Simulation summary

| Compound | Symmetry | Functional | Result |
|---|---|---|---|
| Bi$_2$Pt$_2$Ba | I4/mmm, No. 139 | r2SCAN+rVV10 | barium 5p occupation number per atom 6.0; DOS-weighted average of E − E$_F$ over occupied Ba 5p states -13.66 eV; platinum 5d occupation number per atom 9.1; DOS-weighted average of E − E$_F$ over occupied Pt 5d states -3.02 eV; bismuth 6s occupation number per atom 1.8; DOS-weighted average of E − E$_F$ over occupied Bi 6s states -11.07 eV |
| GaZnCa$_2$ | P4/mmm, No. 123 | r2SCAN | zinc 3d occupation number per atom 10; DOS-weighted average of E − E$_F$ over occupied Zn 3d states -7.16 eV; gallium 4s occupation number per atom 1.7; DOS-weighted average of E − E$_F$ over occupied Ga 4s states -5.77 eV; gallium 4p occupation number per atom 3.0; DOS-weighted average of E − E$_F$ over occupied Ga 4p states -1.34 eV |
| Ga$_3$Ir$_2$RhZr$_3$ | P$\bar{6}$2m, No. 189 | r2SCAN | zirconium 4d occupation number per atom 2.9; DOS-weighted average of E − E$_F$ over occupied Zr 4d states -2.75 eV; rhodium 4d occupation number per atom 8.3; DOS-weighted average of E − E$_F$ over occupied Rh 4d states -2.77 eV; iridium 5d occupation number per atom 8.0; DOS-weighted average of E − E$_F$ over occupied Ir 5d states -3.21 eV |
| TlMnSeF2 | P4/mmm | r2SCAN | selenium 4p occupation number per atom 4.5; DOS-weighted average of E − E$_F$ over occupied Se 4p states -3.06 eV; fluorine 2p occupation number per atom 5.7; DOS-weighted average of E − E$_F$ over occupied F 2p states -5.30 eV |
| CaCdFeF6 | P42nm | r2SCAN+U | cadmium 4d occupation number per atom 10; DOS-weighted average of E − E$_{VBM}$ over occupied Cd 4d states -7.87 eV; iron 3d occupation number per atom 6.1; DOS-weighted average of E − E$_{VBM}$ over occupied Fe 3d states -3.29 eV; fluorine 2p occupation number per atom 5.8; DOS-weighted average of E − E$_{VBM}$ over occupied F 2p states -4.98 eV |
| ZrPbO$_3$ | Amm2, No. 38 | r2SCAN | oxygen 2p occupation number per atom 4.9; DOS-weighted average of E − E$_{VBM}$ over occupied O 2p states -2.17 eV |
| TaCrAgS$_4$ | Imma, No. 74 | r2SCAN | silver 4d occupation number per atom 9.7; DOS-weighted average of E − E$_F$ over occupied Ag 4d states -4.46 eV; chromium 3d occupation number per atom 4.7; DOS-weighted average of E − E$_F$ over occupied Cr 3d states -3.00 eV; tantalum 5d occupation number per atom 3.6; sulfur 3p occupation number per atom 4.7 |
| PbMgFe2O6 | R3 | r2SCAN+U | lead 6s occupation number per atom 0.9; DOS-weighted average of E − E$_{VBM}$ over occupied Pb 6s states -7.22 eV; lead 6p occupation number per atom 0.9; DOS-weighted average of E − E$_{VBM}$ over occupied Pb 6p states -3.76 eV; iron 3d occupation number per atom 5.6; DOS-weighted average of E − E$_{VBM}$ over occupied Fe 3d states -5.43 eV |
| Mg4Au5Sb | P4/mmm | r2SCAN | gold 5d occupation number per atom 9.8; DOS-weighted average of E − E$_F$ over occupied Au 5d states -4.99 eV; antimony 5s occupation number per atom 1.9; DOS-weighted average of E − E$_F$ over occupied Sb 5s states -9.17 eV; antimony 5p occupation number per atom 3.5; DOS-weighted average of E − E$_F$ over occupied Sb 5p states -3.70 eV |
| MnN$_2$H$_6$Br$_2$ | C2/m, No. 12 | r2SCAN+U+rVV10 | bromine 4p occupation number per atom 5.7; DOS-weighted average of E − E$_{VBM}$ over occupied Br 4p states -2.09 eV |
| La2Mg3Zn | R-3m | r2SCAN | lanthanum 5d occupation number per atom 2.8; DOS-weighted average of E − E$_F$ over occupied La 5d states -1.21 eV; lanthanum 4f occupation number per atom 0.1; DOS-weighted average of E − E$_F$ over occupied La 4f states -0.70 eV; zinc 3d occupation number per atom 10; DOS-weighted average of E − E$_F$ over occupied Zn 3d states -7.00 eV |
| YLaAs$_2$ | P4/mmm, No. 123 | r2SCAN+rVV10 | arsenic 4p occupation number per atom 4.0; DOS-weighted average of E − E$_F$ over occupied As 4p states -1.92 eV |
| Pd$_3$Rb$_6$Br$_4$Cl$_8$ | Amm2, No. 38 | r2SCAN+rVV10 | rubidium 4p occupation number per atom 6.0; DOS-weighted average of E − E$_{VBM}$ over occupied Rb 4p states -9.39 eV; palladium 4d occupation number per atom 8.8; DOS-weighted average of E − E$_{VBM}$ over occupied Pd 4d states -1.54 eV; bromine 4p occupation number per atom 5.5; DOS-weighted average of E − E$_{VBM}$ over occupied Br 4p states -1.75 eV |
| RhNiAs | Pnma, No. 62 | r2SCAN | nickel 3d occupation number per atom 8.9; DOS-weighted average of E − E$_F$ over occupied Ni 3d states -2.30 eV; rhodium 4d occupation number per atom 8.3; DOS-weighted average of E − E$_F$ over occupied Rh 4d states -2.71 eV; arsenic 4s occupation number per atom 1.6; DOS-weighted average of E − E$_F$ over occupied As 4s states -13.03 eV |
| Au$_2$NbTi$_3$C$_2$ | P3m1, No. 156 | r2SCAN | titanium 3d occupation number per atom 2.8; DOS-weighted average of E − E$_F$ over occupied Ti 3d states -2.42 eV; niobium 4d occupation number per atom 4.1; DOS-weighted average of E − E$_F$ over occupied Nb 4d states -2.94 eV; gold 5d occupation number per atom 9.6; DOS-weighted average of E − E$_F$ over occupied Au 5d states -4.74 eV |
| LaFeO2(O2) | P-1 | r2SCAN+U | oxygen 2p occupation number per atom 4.6; DOS-weighted average of E − E$_{VBM}$ over occupied O 2p states -2.89 eV |